Cs2HfF6 (Fm-3m), at 5 GPa by mBJ+SOC -> average electron effective mass 5.19 m₀
ZnIn₂SnO₆ (#187) by MACE-MPA-0 (machine-learned potential) -> volume per atom 13.2 Å^3/atom
HfTaSnS₆ (#156) by PBE+D3(BJ) -> D(E) averaged from about 0.2 eV below to about 0.2 eV above E_F 0.256 states/eV per atom
CoPtB (#46) by PW91 -> D(E) averaged from about 0.2 eV below to about 0.2 eV above E_F 0.878 states/eV per atom